AuSbS2 [No. 14] | HSE06 | calculated least direct gap 2.16 eV | calculated band gap with spin-orbit coupling 1.52 eV